HSE06 hybrid DFT run on HfO2 (space group Pca21), W on Hf's site, charge -1, spin 3/2, about C1 symmetry, nucleus: O with 2 Hf at 2.01 to 2.11 Å and 1 W at 2.07 Å, 2.07 Å from the atom with the most spin (remark: the electron may be partly the host's own) finished: ¹⁷O isotropic hyperfine coupling constant = -1.84 MHz, ¹⁷O anisotropic hfi parameter (A∥ − a)/2 = 2.24 MHz, atomic spin population (Voronoi partitioning) = 0.111 electrons, l = 1 component of the spin population in the atom's PAW sphere = 0.023 electrons
r2SCAN meta-GGA run on 4H-carborundum, C-Al pair (C_{i}–Al_{Si}), 4H polytype, charge +3, Cs symmetry, local vibrational mode: the 5th highest of 7 found about its light atoms, in a phonon gap (remark: its lab check passed, but had no case like this; further local modes may be missing) finished: harmonic wavenumber = 670 cm⁻¹, harmonic vibrational wavenumber after ¹²C → ¹³C isotopic substitution of the defect's C = 667 cm⁻¹, harmonic vibrational frequency with carbon-13 substituted for carbon-12 at a neighbouring site 2.12 Å from the defect's aluminum atom = 663 cm⁻¹
harmonic transition-state theory on RPBE//rev-vdW-DF2 run on the reaction BH2OC(CH3)(CHC(CH3)(O))* → BHOC(CH3)(CHC(CH3)(O))* + H* on Mo(321) (remark: a lower, chelated state may have been missed) finished: lg(k_fwd/s⁻¹) at 200 °C = 10.0, lg(k_fwd/s⁻¹) at 300 °C = 10.6, lg(k_fwd/s⁻¹) at 400 °C = 11.0
r2SCAN meta-GGA run on amorphous indium-zinc oxide (2:1 In:Zn), In atom (bonded to 5 O; 3.90 Å from the defect) at interstitial H (charge +1; as a hydroxyl; nearest metals Zn at 2.3 Å, In at 2.6 Å, In at 2.7 Å, In at 2.8 Å and In at 3.0 Å) (remark: not checked against measurements; a learned potential made the glass; without the cell's charged background, about 0.2 eV higher per unit of positive charge; with the core hole its sign may differ) finished: In 1s binding energy shift without final-state effects, relative to the In average in the defect-free film = 0.23 eV, change in the atom's initial-state In 1s binding energy on introducing the defect = 0.08 eV
TASK on r2SCAN+rVV10 geometries run on a shorted capacitor of wurtzite Al0.67Sc0.33N (0001) on W(110) and under Al(111), 8 cation planes thick, ordered alloy with zigzag chains of the rarer cation, bcc W and fcc Al strained to fit the film, abrupt single-domain model, at the top electrode (remark: the same calculation in r2SCAN+rVV10 missed its lab check; an electrode reconstructed; includes any change in the interface's bonding) finished: electron barrier change ΔΦ_n upon polarization switching (away from the electrode minus toward it) = -0.20 eV
HSE06-D3(BJ)//r2SCAN+rVV10 run on hydroxylated rutile SnO2 (110) surface with terminal and bridging OH densities of 4.7 and 4.7 nm⁻² respectively, reaction O-H* + O-SnMe3* → (O)2SnMe2* + CH4 (later ligand exchange; following O-H* + SnMe4 → O-SnMe3* + CH4; the grafted Sn is bonded to one O of the surface), surface supercell of 1.29 nm² (remark: r2SCAN+rVV10 missed its lab check on barriers; sensitive to the slab's thickness) finished: reaction barrier = 1.29 eV, E_a,rev (from adsorbed products) = 1.54 eV
RPBE//rev-vdW-DF2 run on the reaction CH3CH(CH3)OH* → CH3CH(CH2)OH* + H* on Ru(0001) precovered with 1.3 cod per nm², 1.59 nm² cell, cod: 1,5-cyclooctadiene (remark: any barrier to entering the layer is left out) finished: transition-state energy relative to the gas-phase reactant = 1.32 eV
PBEsol ΔSCF on r2SCAN+rVV10 geometries run on bare Cu(110), O atom (in ClMoO2; bonded to Mo, and to 2 Cu of the surface) of the adsorbed product of the step MoO2Cl2 → MoO2Cl* + Cl*, coverage 0.93 per nm² (remark: its lab check passed, but had no case like this; not fully relaxed in its magnetic state; the product may have lower forms) finished: E_B(O 1s) (E_F = 0, calibrated to one experimental line) = 530.52 eV
r2SCAN on r2SCAN+rVV10 geometries run on slab model of the orthorhombic Pca21 ZrO2 (010) surface (free-standing, 6 cation layers), polar axis c, bare 2×1 supercell (54 Å²), 1 La_Zr and 1 H_i in the second cation layer (remark: not checked against measurements) finished: solution energy E_sol referenced to h-La2O3, H2O and m-ZrO2 = -0.934 eV per La, doping-induced shift of the dopant-side vacuum level relative to the far-side vacuum level = -0.07 eV
r2SCAN-D4/SMD//B3LYP-D4 run on Si-C bond-breaking step in wet etching of low-k SiCOH (modeled by the Si(CH3)(OH)2-CH3 cluster) by HF in water, 3 additional explicit water molecules, 1 M etchant, dissociative pathway (remark: this method missed its lab check; the change with temperature is unreliable) finished: common logarithm of the transition-state theory (TST) rate per bond per second in 1 molar etchant at 80 °C = -10.2
PBEsol on HSE06 geometries run on 4H-SiC substrate with its polar faces covered by nitrided SiO2, O vacancy with added 2 H (charge 0; 1.3 Å into the amorphous SiO2 from the interface at the Si face (0001) of 4H-SiC; nearest its centre are Si at 1.4 Å, H at 1.6 Å and O at 1.7 Å) in a stack (remark: atoms' shifts narrowly missed their lab check; one small model of the interface) finished: initial-state contribution to the defect-induced O 1s binding-energy shift of an atom 4.2 Å from the defect's center = -0.01 eV, initial-state contribution to the defect-induced O 1s binding-energy shift of an atom 4.5 Å from the defect's center = 0.04 eV, initial-state contribution to the defect-induced N 1s binding-energy shift of an atom 4.7 Å from the defect's center = 0.03 eV, initial-state contribution to the defect-induced Si 2p binding-energy shift of an atom 5.4 Å from the defect's center = 0.01 eV, initial-state contribution to the defect-induced O 1s binding-energy shift of an atom 5.4 Å from the defect's center = 0.03 eV, initial-state contribution to the defect-induced O 1s binding-energy shift of an atom 5.6 Å from the defect's center = 0.03 eV
r2SCAN-D4/SMD//B3LYP-D4 run on HBr-mediated Zn–Se bond scission in the ZnSe model cluster Zn(OH)(H2O)2-SeH in water, via initial addition of the incoming ligand to the metal, 1 M etchant as a preformed complex, 3 added explicit waters (remark: this method missed its lab check; the change with temperature is unreliable; the metal has fewer neighbors than in many solids, so may react far more easily than its film; the metal may hold too few waters; ωB97M-V's barriers on metals are below measured ones) finished: log10 of the Eyring rate constant per bond (s⁻¹) at 80 °C and 1 M preassociated etchant = 5.1
RPBE run on CdS (space group F-43m), in tension along [100], other stresses relaxed (remark: not checked against measurements; in r2SCAN an instability sets in before the peak) finished: engineering strain corresponding to the ideal tensile strength = 52.5 %
r2SCAN meta-GGA run on amorphous oxide with a metal composition of In:Ga:Zn = 2:1:2, H atom (neighbours In at 1.84 Å (which has 5 O), Zn at 2.12 Å (4 O), In at 2.30 Å (4 O); nearest O at 2.45 and 2.53 Å) at an O vacancy with one H 2.1 Å away (charge -1; as H on metal; the missing O was bonded to 3 In and 1 Zn; the metals nearest to the vacant site are Zn at 1.7 Å, In at 1.7 Å, In at 2.1 Å, In at 2.6 Å and Zn at 3.6 Å) (remark: such values missed their lab check, which had only other elements; a learned potential made the glass; it may ionize in a larger cell; metals trap two of the electrons, and in HSE06 such forms are almost never as stable as charge +1) finished: C_Q(²H) = 0.039 MHz, EFG tensor asymmetry = 0.56
LAK on r2SCAN geometries run on amorphous In-Ga-Zn oxide (In:Ga:Zn = 5:1:3), Zn atom (bonded to 4 O; 3.11 Å from the defect) at interstitial H (charge -1; as a hydroxyl; nearest metals Zn at 2.4 Å, Zn at 2.5 Å, In at 2.7 Å, In at 3.0 Å and Zn at 3.1 Å) (remark: such values missed their lab check; a learned potential made the glass; it may ionize in a larger cell; metals trap two of the electrons, and in HSE06 such forms are almost never as stable as charge +1) finished: C_Q(⁶⁷Zn) = 15.4 MHz
rev-vdW-DF2 run on H_ad on the Al-terminated Al3Ta(110) slab already carrying 5.7 I adatoms per nm², A = 1.4 nm² (remark: this method missed its lab check on clean surfaces) finished: H2(g)-referenced formation energy = -0.42 eV, adsorption energy difference from the bare surface (positive if weaker) = -0.48 eV
RPBE ΔSCF on r2SCAN+rVV10 geometries run on clean Ta(110), surface Ta atom (bonded to H and 10 Ta, and to Si of the adsorbate; level with the adsorbate-free surface's top heavy atom; one of 2 alike) beside the adsorbed product of the step SiH3* → SiH2* + H* (earlier: SiH4 dissociates at its bond to H), surface concentration Γ = 0.81 nm⁻² (remark: its lab check passed, but had no case like this; the product may have lower forms) finished: E_B(Ta 4f7/2) (E_F = 0, calibrated to one experimental line) = 21.79 eV, Ta 4f7/2 binding energy shift relative to the substrate peak = 0.22 eV
PBEsol ΔSCF on r2SCAN+rVV10 geometries run on bare Cu2O(111), Si atom (in SiH3; bonded to 3 H, and to O and 2 Cu of the surface) of reacted Si2H6 (split into SiH3 (on Cu and O) and SiH3 (on Cu)), coverage 0.81 per nm² (remark: its lab check passed, but had no case like this; another termination may be more stable; the surface is metastable, as it has a lower form; includes a rearrangement of the slab; other products may be lower) finished: Si 2p3/2 binding energy (referenced to the vacuum level of the adsorbate-free surface, calibrated to one measured line) = 106.55 eV
RPBE//rev-vdW-DF2 run on the reaction Hf(Cp)* + H* → Hf* + CpH* on Hf/N-terminated HfN(100) (remark: this method puts whole depositions too far uphill) finished: reaction energy at infinite separation of the adsorbed species = 2.34 eV
DFT (PBEsol) run on β-Si3N4(0001) with NH2 and NH coverages of 6.0 and 6.0 nm⁻², band of the antisymmetric C-H stretch of CH2 bonded to C and N (mixed with the C-H stretch of CH3 bonded to N; one mode per cell) at the reacting site before the step N-Hf(NH2)(NEtMe)2* + NH3 → N-Hf(NH2)2(NEtMe)* + HNEtMe (earlier: Hf(NEtMe)4 binds at N-H and loses NEtMe as HNEtMe, then NH3 replaces the grafted group's NEtMe with NH2, releasing HNEtMe), simulation cell of 1.5 nm² (remark: not checked against measurements; rough, from few k-points) finished: IR band intensity per simulation cell (sum over both field directions parallel to the surface) = 24 km/mol
harmonic transition-state theory on RPBE//rev-vdW-DF2 run on reaction CoCp(CO)2* → CoCp(CO)* + CO* on Co/Si-terminated CoSi(100) precovered with 5.1 I per nm², A = 1.56 nm² (remark: may be too fast, as any rise to the separated fragments isn't counted; the reactant is unbound in this method, so this means little) finished: lg(k_fwd/s⁻¹) at 200 °C = 7.0, lg(k_fwd/s⁻¹) at 300 °C = 8.0, lg(k_fwd/s⁻¹) at 400 °C = 8.7
RPBE//rev-vdW-DF2 run on Ir(cyclo[C(CH2CH2)CHCHCHCH])(cod) adsorbed on Ir(100), cod: 1,5-cyclooctadiene (remark: the same calculation in rev-vdW-DF2 missed its lab check; an adsorbate's ring lies on the surface, and has nearly left its metal) finished: ΔE_f (vs. Ir(s), CH4(g), H2(g)) = 16.42 eV
optB86b-vdW on r2SCAN geometries run on dinickel silicide (space group Pnma), vacancy-mediated migration of Mg, Ni-substitutional, in a pair with V_Ni, axes chosen so that c > a > b, rich limits at Δμ_i = 0 or zero vacancy formation energy, whichever is reached first, without other compounds (remark: the same calculation in r2SCAN missed its lab check; diffusion in real samples may be far faster) finished: Ni-rich activation energy for diffusion via equilibrium vacancies = 2.37 eV, Si-rich activation energy for diffusion via equilibrium vacancies = 1.57 eV
vdW-DF2 run on Ta(NtBu)(NEt2)3 adsorbed on bare Pt(111), molecular adsorption, coverage 0.60 nm⁻² finished: shortest Ta(adsorbate)-Pt(surface) bond length = 2.88 angstrom
r2SCAN meta-GGA run on amorphous Pd80Si20 with one added Nb atom, geometry-optimized from the largest cavities, site average (remark: not checked against measurements; a learned potential made the glass; other atoms move most in some hops) finished: saddle-point energy of the lowest-barrier hop relative to bulk Nb = 1.02 eV
LC-ωPBE-D3(BJ)/SMD//B3LYP-D4 run on the aqueous oxidation of the Si-H bond of SiH(NH2)2-H (a cluster model of hydrogen-rich nitride or polysilazane) by H2O2, 3 further explicit waters, etchant at 1 mol/L, multistep oxidation (remark: this method missed its lab check) finished: ΔG‡(25 °C, largest rise from reactants or any earlier minimum) = 78.5 kJ/mol, common logarithm of the transition-state theory (TST) rate per bond per second in 1 molar etchant at 25 °C = -1.0
r2SCAN+rVV10 run on slab of Pca2_1 Hf0.5Zr0.5O2(111) in contact on both sides with the (111) surface of short-circuited platinum electrodes, 6 cation planes thick, ordered alloy, fcc Pt strained to fit the film, abrupt single-domain model, polarization counted from cubic fluorite, with 1/2 N added for each outermost cation at its top interface (remark: not checked against measurements; an electrode reconstructed) finished: shift in the average of the top and bottom electron barriers on switching the polarization from down to up = -0.38 eV, [E(P↑) − E(P↓)]/A = -0.11 J/m2, top-contact voltage for zero energy difference between opposite polarizations, to linear order = 0.21 V
r2SCAN meta-GGA run on cobalt monoaluminide (space group Pm-3m), P bound to the Al vacancy, P with 8 Co and 6 Al neighbors (remark: not checked against measurements; run without spin, though r2SCAN would give the crystal moments; the small cell strains the interstitial, raising its energy) finished: vacancy trapping energy of interstitial phosphorus neglecting zero-point energy (positive when trapping is favorable) = 8.46 eV, E_b of interstitial P to the vacancy (with ZPE, E_b > 0 for attraction) = 8.50 eV
PBE0-D3(BJ)//ωB97X-D3(BJ) run on reactant complex of the gas-phase protolysis Ir(hfac)(CO)2 + N2H4 → Ir(NH2NH)(CO)2 + Hhfac, singlet; Hhfac: hexafluoroacetylacetone (enol), hfac: hexafluoroacetylacetonate (remark: not checked against measurements) finished: H(298 K) − ΣH(free reactants, 298 K) = -29.0 kJ/mol
ωB97M-V/SMD//B3LYP-D4 run on aqueous oxidation of the Si-H bond of Si(OSiH3)2(SiH3)-H (a cluster model of silicon's native oxide) by H2O2 with F⁻, 3 more explicit waters, c(etchant) = 1 mol/L, etchant preassembled, oxidation in multiple steps (remark: this method missed its lab check; the change with temperature is unreliable) finished: ΔG‡(80 °C, largest rise from reactants or any earlier minimum) = 100.1 kJ/mol, log10 of the Eyring rate constant per bond (s⁻¹) at 80 °C and 1 M preassociated etchant = -1.9
DD-PBE0 on r2SCAN geometries run on amorphous Na2Si2O5 with one added Zn atom, q = +2, E_F = E_g/2 above the VBM, average of the lowest-energy sites of all cells (remark: not checked against measurements; a learned potential made the glass) finished: solution energy with a gas-phase Zn atom as reference = -2.43 eV
harmonic transition-state theory on r2SCAN+rVV10//rev-vdW-DF2 run on reaction Rh(cod)(Cp)* + H* → Rh(cod)* + CpH* on Rh(100), cod: 1,5-cyclooctadiene (remark: the same calculation in rev-vdW-DF2 missed its lab check on barriers; the path may rise further; only an estimate, as no saddle converged) finished: base-10 logarithm of the per-site forward rate constant in s⁻¹ at 200 °C and unit coverages = 10.0, base-10 logarithm of the per-site forward rate constant in s⁻¹ at 300 °C and unit coverages = 10.4, base-10 logarithm of the per-site forward rate constant in s⁻¹ at 400 °C and unit coverages = 10.6, log10 k_b (s⁻¹ per site, unit coverages) at 300 °C = -4.8